{"formula": "interstitial C near the SiO2/4H-SiC interfaces on both polar faces (model 3)", "case": "4.9 Å into the amorphous SiO2 from interface 1, the Si face, (0001), of 4H-SiC against SiO2, bonded to 1 O + 1 Si at charge +2, bonded to 1 O + 2 Si at charge -1", "xc": "HSE06", "remark": "one site in one model; this method missed its lab check", "isotropic hyperfine constant a_iso for C-13 on the atom carrying the most spin, charge state -1 [MHz]": 44.6}